crystal & space group & system & theory & surface energy per unit area [J m⁻²] \\
\hline
Tm6CoBi2 & P-62m & (10-10) surface, ending in Tm over Bi & r2SCAN+rVV10 & 1.09 \\
Cs2WS4 & Pnma & (001) surface, ending in Cs over 2 S & r2SCAN+rVV10 & 0.20 \\
LaNi3In6 & Pmmn & (010) surface, ending in half a plane of In over half a plane of In, Ni, LaNiIn2, Ni, 2 In, 2 In and Ni & DFT-r2SCAN & 1.19 \\
hexagonal terbium iron antimonide (Tb6FeSb2) & P-62m & (10-10)-oriented surface, top layer Tb, then Sb & r2SCAN+rVV10 & 1.09 \\